Calculated properties

1. hydroxylated alpha-phase Al2O3 (0001) with 15.3 × 10¹⁴ bridging OH groups per cm², surface O atom (bonded to 2 Al, and to Zr of the adsorbate; accepting an H bond from O; level with the adsorbate-free surface's top heavy atom) beside the adsorbed product of the step O-H* + ZrCp(NMe2)3 → O-Zr(C5H5)(NMe2)2* + HNMe2, surface concentration Γ = 0.73 nm⁻²: r2SCAN+rVV10 (remark: the product may have lower forms) shortest bond length O-Al 1.79 Å, longest bond length O-Al 1.89 Å, bond length O-Zr (to the adsorbate) 2.08 Å, hydrogen-bond length from H to its acceptor (accepted from O) 2.20 Å